Crystal; Case; Theory; Remark; Result
HfO2/GaAs(110); model's 36 Ga atoms bonded to four As in the GaAs in a stack; PBEsol on HSE06 geometries; "atoms' shifts narrowly missed their lab check; one small model of the interface"; "mean initial-state Ga 2p core-level shift (CLS), referenced to the average BE inside the GaAs -0.01 eV; lowest initial-state Ga 2p BE shift with respect to the average line position in the GaAs interior -0.13 eV; highest initial-state Ga 2p binding-energy shift ΔEB, measured from the mean peak position inside the GaAs 0.14 eV"
Al2O3/Al0.25Ga0.75N(0001); model's 10 Ga atoms bonded to three N and one O in the Al0.25Ga0.75N in a stack; PBEsol on HSE06 geometries; "atoms' shifts narrowly missed their lab check; one small model of the interface; the glass has partly ordered"; "mean initial-state Ga 2p core-level shift (CLS), referenced to the average BE inside the Al0.25Ga0.75N -0.01 eV; lowest initial-state Ga 2p BE shift with respect to the average line position in the Al0.25Ga0.75N interior -0.25 eV; highest initial-state Ga 2p binding-energy shift ΔEB, measured from the mean peak position inside the Al0.25Ga0.75N 0.23 eV"
HfO2 on InGaZnO4 (both amorphous); model's 12 Ga atoms bonded to four O in the amorphous InGaZnO4 in a stack; PBEsol on HSE06 geometries; "atoms' shifts narrowly missed their lab check; one small model of the interface"; "mean Ga 2p chemical shift (initial state) from the average binding energy in the bulk-like region of the amorphous InGaZnO4 -0.09 eV; minimum initial-state Ga 2p core-level shift relative to the mean line inside the amorphous InGaZnO4 -0.59 eV; maximum initial-state Ga 2p binding energy minus the corresponding average inside the amorphous InGaZnO4 0.32 eV"
Al2O3 on In0.5Ga0.5As(110); model's 18 Ga atoms bonded to four As in the In0.5Ga0.5As in a stack; PBEsol on HSE06 geometries; "atoms' shifts narrowly missed their lab check; one small model of the interface; the alloy is an ordered stand-in"; "mean initial-state Ga 2p core-level shift (CLS), referenced to the average BE inside the In0.5Ga0.5As 0.00 eV; lowest initial-state Ga 2p BE shift with respect to the average line position in the In0.5Ga0.5As interior -0.07 eV; highest initial-state Ga 2p binding-energy shift ΔEB, measured from the mean peak position inside the In0.5Ga0.5As 0.06 eV"
HfO2/GaN(0001); model's 60 Ga atoms bonded to four N in the GaN in a stack; PBEsol on HSE06 geometries; "atoms' shifts narrowly missed their lab check; one small model of the interface"; "mean initial-state Ga 2p core-level shift (CLS), referenced to the average BE inside the GaN 0.00 eV; lowest initial-state Ga 2p BE shift with respect to the average line position in the GaN interior -0.18 eV; highest initial-state Ga 2p binding-energy shift ΔEB, measured from the mean peak position inside the GaN 0.22 eV"
HfO2 on In3GaZn2O8 (both amorphous); model's 4 Ga atoms bonded to four O in the amorphous In3GaZn2O8 in a stack; PBEsol on HSE06 geometries; "atoms' shifts narrowly missed their lab check; one small model of the interface"; "mean Ga 2p chemical shift (initial state) from the average binding energy in the bulk-like region of the amorphous In3GaZn2O8 0.00 eV; minimum initial-state Ga 2p core-level shift relative to the mean line inside the amorphous In3GaZn2O8 -0.12 eV; maximum initial-state Ga 2p binding energy minus the corresponding average inside the amorphous In3GaZn2O8 0.05 eV"
Al2O3 on InGa3Zn2O8 (both amorphous); model's 19 Ga atoms bonded to four O in the amorphous InGa3Zn2O8 in a stack; PBEsol on HSE06 geometries; "atoms' shifts narrowly missed their lab check; one small model of the interface"; "mean Ga 2p chemical shift (initial state) from the average binding energy in the bulk-like region of the amorphous InGa3Zn2O8 0.05 eV; minimum initial-state Ga 2p core-level shift relative to the mean line inside the amorphous InGa3Zn2O8 -0.47 eV; maximum initial-state Ga 2p binding energy minus the corresponding average inside the amorphous InGa3Zn2O8 0.54 eV"
Al2O3/Ga-terminated GaAs(001); model's 13 Ga atoms bonded to two As and two O in the GaAs in a stack; PBEsol on HSE06 geometries; "atoms' shifts narrowly missed their lab check; one small model of the interface"; "mean initial-state Ga 2p core-level shift (CLS), referenced to the average BE inside the GaAs -0.35 eV; lowest initial-state Ga 2p BE shift with respect to the average line position in the GaAs interior -0.84 eV; highest initial-state Ga 2p binding-energy shift ΔEB, measured from the mean peak position inside the GaAs -0.05 eV"